Computed values

Q: What does r2SCAN give for ZnTe with 10% CdTe, doped with 10^19.3 cm⁻³ P, grown at 1000 °C with anion share 0.42 and 10^0 bar of hydrogen, annealed at 400 °C?
A: The log10 of the holes per cm³ is 19.30, the acceptor level is 0.0452 eV, the log10 of the compensating charge per cm³ is 13.48 and the supersaturation is -0.481 eV.